DFT results

## Ca<sub>3</sub>Ir<sub>2</sub>Zn intermetallic (R-3c)
r²SCAN results
absolute value of the nuclear quadrupole coupling constant of iridium: 395 MHz
max. NQR freq. (Ir): 197 MHz

## BaAuGa2 (Cmcm)
r²SCAN results
absolute value of the nuclear quadrupole coupling constant of gold: 179 MHz
max. NQR freq. (Au): 102 MHz

## CaAuGaAl intermetallic (C2/m)
r²SCAN results
absolute value of the nuclear quadrupole coupling constant of gold: 108 MHz
max. NQR freq. (Au): 58.9 MHz

## Cr<sub>2</sub>Pt<sub>9</sub>Au intermetallic (P4/mmm)
r²SCAN results
absolute value of the nuclear quadrupole coupling constant of gold: 60.3 MHz
max. NQR freq. (Au): 30.1 MHz

## LaAu3Te3 (R-3)
r2SCAN+rVV10 results
absolute value of the nuclear quadrupole coupling constant of gold: 259 MHz
max. NQR freq. (Au): 138 MHz

## HgAuF<sub>5</sub> (mercury gold fluoride) (P-1)
r2SCAN+rVV10 results
absolute value of the nuclear quadrupole coupling constant of gold: 198 MHz
max. NQR freq. (Au): 104 MHz

## MgPdPt<sub>2</sub>B (magnesium palladium platinum boride) (P4/mmm)
r²SCAN results
absolute value of the nuclear quadrupole coupling constant of palladium: 38.4 MHz
max. NQR freq. (Pd): 11.5 MHz
V<sub>zz</sub>(Pt): -13.3 ×10²¹ V/m²
EFG asymmetry parameter η at the Pt site: 0.10

## Y<sub>4</sub>GaSb (yttrium gallium antimonide) (C2/c)
r²SCAN results
absolute value of the nuclear quadrupole coupling constant of antimony: 121 MHz
max. NQR freq. (Sb): 34.4 MHz

## K<sub>2</sub>MgHgI<sub>6</sub> (potassium magnesium mercury iodide) (P1)
r2SCAN+rVV10 results
absolute value of the nuclear quadrupole coupling constant of mercury: 275 MHz
max. NQR freq. (Hg): 144 MHz

## Ca<sub>8</sub>CuAu<sub>2</sub> intermetallic (Cm)
r²SCAN results
absolute value of the nuclear quadrupole coupling constant of gold: 196 MHz
max. NQR freq. (Au): 99.8 MHz

## Sc<sub>3</sub>AuAl<sub>3</sub>Ge<sub>2</sub> (scandium gold aluminum germanide) (P-62m)
r²SCAN results
absolute value of the nuclear quadrupole coupling constant of gold: 101 MHz
max. NQR freq. (Au): 50.4 MHz

## Ba8NiAu2 (C2/m)
r²SCAN results
absolute value of the nuclear quadrupole coupling constant of gold: 102 MHz
max. NQR freq. (Au): 52.0 MHz

## Mg<sub>3</sub>PdAu<sub>4</sub> intermetallic (P4/mmm)
r²SCAN results
absolute value of the nuclear quadrupole coupling constant of gold: 128 MHz
max. NQR freq. (Au): 64.1 MHz

## Rb<sub>3</sub>K<sub>2</sub>OsO<sub>6</sub> (rubidium potassium osmium oxide) (C2/m)
r²SCAN results
absolute value of the nuclear quadrupole coupling constant of osmium: 407 MHz
max. NQR freq. (Os): 203 MHz

## Sc<sub>4</sub>NS (C2/m)
r²SCAN results
absolute value of the nuclear quadrupole coupling constant of sulfur: 3.10 MHz
max. NQR freq. (S): 1.73 MHz

## BaAu<sub>2</sub>SnBi intermetallic (I-4m2)
r2SCAN+rVV10 results
absolute value of the nuclear quadrupole coupling constant of gold: 198 MHz
max. NQR freq. (Au): 99.1 MHz